Simulation summary

CsH7P4 (P1) by DFT-r2SCAN -> formation energy relative to the convex hull 40 meV/atom, cohesive energy per atom 2.68 eV per atom, crystallographic density Dx 2.08 g/cc
Rh6VW (P4/mmm) by DFT-r2SCAN -> maximum ρλ over the transport axes 10.5 ×10⁻¹⁶ Ω m²
AgAu9Pd2 (P4/mmm) by DFT-r2SCAN -> bulk modulus K 152 GPa
IrMnS3 (R-3) by DFT-r2SCAN -> Mn 3d orbital occupancy per atom 5.3, Mn 3d-band center vs. EF (occupied states) -3.38 eV, Ir 5d orbital occupancy per atom 7.5, Ir 5d-band center vs. EF (occupied states) -3.29 eV, S 3p orbital occupancy per atom 4.6, S 3p-band center vs. EF (occupied states) -4.04 eV
EuMgNa2Sb2 (Pmc2_1) by r²SCAN+rVV10 -> effective DOS Nv (T = 300 K) 1e+20 per cm³, E(VB) − E(VB−1) in the spin channel of the valence-band maximum 0.03 eV, energy separation between the spin-up and spin-down valence-band maxima 0.93 eV
K2WOCl5 (I4mm) by r²SCAN+U+rVV10 -> ⟨μ_spin(W)⟩ including induced moments 1 Bohr magnetons
Zr2Au6Al (C2/m) by DFT-r2SCAN -> interband ε2 at 0.5 eV 37, interband ε2 at 0.75 eV 39, interband ε2 at 1 eV 30, interband ε2 at 1.25 eV 25, interband ε2 at 1.5 eV 25, interband ε2 at 2 eV 21
SrHg2Sn2 (C2/m) by DFT-r2SCAN -> D(EF) with spin-orbit interaction 0.20 per eV per atom
AgAuS4 (P2/c) by DFT-r2SCAN -> electron density-of-states effective mass 0.49 m_0, conduction band effective density of states Nc at 300 K 8.7e+18 per cm³, energy difference between the first and second conduction bands 0.07 eV, hole effective mass mp* 0.62 m_0, mh* (DOS) 1.1 m_0, effective DOS Nv (T = 300 K) 2.8e+19 per cm³
Bi5Ca8Sn (I-4) by r²SCAN+rVV10 -> C16 -2.7 GPa
C6H8FNO2 (P4_1) by r²SCAN + spin-orbit coupling -> spin splitting of the valence band 0.00 meV, energy separation of the spin-split conduction bands 0.00 meV
BaF11Ti2 (Ima2) by DFT-HSE06 -> computed lowest direct bandgap 3.13 eV
GaHf5Sn3 (P6_3/mcm) by DFT-r2SCAN -> first-neighbor distance r(Hf–Ga) 2.71 Å, closest Hf–Hf contact distance 2.90 Å, first-neighbor distance r(Hf–Sn) 2.96 Å
C20H22F4O6S2 (C2) by r²SCAN+rVV10 -> energy separation ΔE to the next valence band 0.00 eV
AgFrLa2S4 (Cmcm) by r²SCAN+rVV10 -> centroid of the occupied S 3p PDOS (E_VBM = 0) -1.97 eV
CdN8Na4U3 (R-3m) by DFT-r2SCAN -> formation energy -1.0 eV per atom